- Na2LiInP2 [Ibam]: r2SCAN+rVV10 magnetic moment 0.00 μB/atom
- Ca2La4Ge2I7 [C2/m]: r2SCAN+rVV10 magnetic moment 0.00 μB/atom
- rhombohedral CaLa₃Zn₄Te₂ [R-3m]: r2SCAN meta-GGA theoretical band gap 0.00 eV
- rhombohedral CaGa₂As₂ [R-3m]: GW (G0W0@r2SCAN) theoretical band gap 0.59 eV